DFT results

When an intermediate in the gas-phase exchange of ligands between Ta(CH3)2Br3 and Al(CH3)3 to give Ta(CH3)3Br2 and Al(CH3)2Br (singlet state, old and new bonds both present) is calculated with ωB97X-D3(BJ), the scissile Ta–Br bond distance is 2.77 angstrom, the Ta–Br Mayer BO (bond cleaved in the reaction) is 0.53, the scissile Al–C bond distance is 2.14 angstrom, the Al–C Mayer BO (bond cleaved in the reaction) is 0.52, the Ta–C separation for the bond created by the reaction is 2.39 angstrom and the Ta-C MBO (bond formed on reaction) is 0.68. We ran ωB97X-D3(BJ) on the reactant complex of the gas-phase protolysis TaBr5 + CH3SH → Ta(CH3S)Br4 + HBr (singlet) and found that its scissile Ta–Br bond distance is 2.48 angstrom, its Ta–Br Mayer BO (bond cleaved in the reaction) is 1.10, its scissile H–S bond distance is 1.34 angstrom, its H–S Mayer BO (bond cleaved in the reaction) is 0.94, its Ta–S separation for the bond created by the reaction is 2.69 angstrom and its Ta-S MBO (bond formed on reaction) is 0.53.